First-principles data

TiAl7 [Fm-3m, cubic], neutral Al monovacancy (next to 10 Al and 2 Ti), 32 atoms per supercell by PBEsol+DMFT → long-time d-shell moment in the paramagnet (maximum over sites) 0.227 μB, largest unscreened (instantaneous) d-shell local moment 1.698 μB
BaAu6Si8 [R-3, rhombohedral], substitutional Ga impurity at the Si site (6-fold site), site fraction 1/16 by DFT-HSE06 → near-Fermi-level density of states (DOS, window half-width ≈ 0.4 eV) 0.303 states/eV per atom
TiSi5C6 [R3] by DFT-HSE06 → theoretical max. energy gap near EF 2.742 eV, theoretical HOMO-LUMO energy gap ΔEHL 2.742 eV
CoAg3Cu2 [C2/m, monoclinic], (100) surface, 16.4-Å-thick slab by DFT-r2SCAN → surface energy 1.30 J/m²